First-principles data

## La8In in I4/mmm, face: (0 0 1)
a learned potential, on slabs that it relaxed and DFT didn't results
area-weighted surface energy of the Wulff shape (MLIP-relaxed slabs, no DFT relaxation): 0.89 J/m²
percentage area of the dominant form in the equilibrium habit, from slabs optimised with a machine-learned interatomic potential and not DFT: 43 %
Wulff shape flatness (MLIP-relaxed slabs, no DFT relaxation): 1
equilibrium morphology elongation (slabs optimised with an ML potential, not with DFT): 1.01
sphericity Ψ of the Wulff construction from slabs optimized with a machine-learned interatomic potential and not with DFT: 0.95
Wulff area fraction of {001} from slabs relaxed with a machine-learned potential and not with DFT: 11 %

## HgZnBeTe3 in Pmn2_1
HSE results
computed smallest direct gap: 1.58 eV
computed band gap in the presence of spin-orbit coupling: 1.42 eV

## TiV4MnRu2 in P4/mmm, (101) surface plane
r²SCAN results
γ_surf: 2.9 J/m²

## Ti8O13 in R-3
r²SCAN+U results
E_f: -3.2 eV atom⁻¹

## SeO2 in P42/mbc
HSE results
computed smallest direct gap: 5.43 eV

## CsNaZr6Co2P4S4 in R-3m
r²SCAN results
E_f: -1.5 eV atom⁻¹

## As4S6 in Fd-3m, (311) surface plane
r²SCAN+rVV10 results
γ_surf: 0.1 J/m²

## BaPdAs in P63/mmc, (10-12) surface
r²SCAN results
γ_surf: 0.7 J/m²